First-principles data

## free-standing (101) slab of tetragonal (P42/nmc) HfO₂ with 6 cation layers, indexed on a 3.6 × 3.6 × 5.2 Å cell, 1×2 cell, bare, doped with 2 Y for Hf and 1 O vacancy per 89 Å² cell, dopants in the second cation layer
r2SCAN+rVV10 results
remark: this method missed its lab check; the doped film is only metastable; the doped film is only metastable with the dopants in the middle
yttrium segregation energy with respect to the slab center (negative values favor segregation): -0.583 eV per Y

## freestanding (1̄11)-oriented monoclinic Hf₀.₅Zr₀.₅O₂ (P21/c) thin film with a thickness of 6 cation layers, Hf and Zr in alternate planes, bare, doped with 2 Y for Hf and 1 O vacancy per 44 Å² cell, dopants in the outermost cation layer
PBEsol on r2SCAN+rVV10 geometries results
remark: the same calculation in r2SCAN+rVV10 missed its lab check
yttrium segregation energy with respect to the slab center (negative values favor segregation): -1.032 eV per Y